C1 Hf2 N3 Ta2 (Cmmm) by DFT (r2SCAN) → D(E) averaged from about 0.2 eV below to about 0.2 eV above E_F 0.290 states/eV per atom
Be1 Cd2 S4 Zn1 (R3m) by MGGAC → directionally averaged hole effective mass (harmonic mean) 0.589 m_e
ordered Ga0.75Al0.25P0.5Sb0.5 (Cmm2) by DFT-PBEsol (remark: doubtful: the gap is so narrow that the bands may be inverted) → directionally averaged hole effective mass (harmonic mean) 0.109 m_e
ordered Sc0.5In0.5N (I4_1/amd) by DFT (LDA) → computed E_gap 1.67 eV